Computed values

Formula & Symmetry & Method & B_0 [GPa] \\
\hline
monoclinic Mg3Au6In & P2_1/m, #11 & r²SCAN & 100 \\